potassium manganese iodide KMnI₃ [P6₃/mmc]; TPSS; magnetization M: 0.00 μB/atom
vanadium(IV) selenide (VSe₂) [P3̄m1]; r²SCAN (remark: not the ground state; doubtful); magnetization M: 0.34 μB/atom
KGdSeTe [R3m], +0.75% isotropic strain within the (0001) plane; PBE; magnetization M: 1.75 μB/atom
manganous bromide (MnBr₂), 2D slab; PBEsol+U; magnetization M: 1.67 μB/atom
manganese iron germanide Mn₃FeGe₄ [R3], at a pressure of 4 GPa; PBEsol; magnetization M: 0.88 μB/atom
lanthanum bismuth iron oxide LaBiFe₂O₆ [R32], at a pressure of 7.5 GPa; PBE; magnetization M: 0.54 μB/atom
GeReSe₄ [P3m1], at a pressure of 0.5 GPa; LDA; magnetization M: 0.11 μB/atom
PdRuFe₄ intermetallic [Cmme], +2.4% (001) biaxial strain, out-of-plane dimension fixed; PBE; magnetization M: 1.96 μB/atom
SrRuO3 [I4/mcm], -0.75% biaxial strain in the (001) plane; PBEsol; magnetization M: 0.32 μB/atom; vs measured: unstrained SrRuO3 (orthorhombic): saturation moment per atom 0.28 μB (low temperature)
NbV2MoSe6 [R3]; PW91 (remark: doubtful); magnetization M: 0.19 μB/atom
sodium copper vanadium oxide Na₃CuV₃O₈ [P1̄]; r²SCAN; magnetization M: 0.33 μB/atom
lanthanum yttrium chromium oxide La₂YCr₃O₉ [P6₃cm]; r²SCAN; magnetization M: 0.60 μB/atom
LuNiBi intermetallic [F4̄3m], constrained to the LuNiSb lattice; LDA; magnetization M: 0.00 μB/atom
lanthanum iron oxide (LaFeO₃) [Imma]; PBEsol; magnetization M: 0.58 μB/atom; vs measured: LaFeO3 (orthorhombic perovskite, Pnma): saturation moment per atom 0.0088 μB (single crystal, in a saturating field, weak ferromagnetic moment of canted antiferromagnet)
CoAg intermetallic [P6̄m2]; LDA; magnetization M: 0.78 μB/atom
copper nickel fluoride Cu₅NiF₈ [R3̄m]; PBE+U; magnetization M: 0.21 μB/atom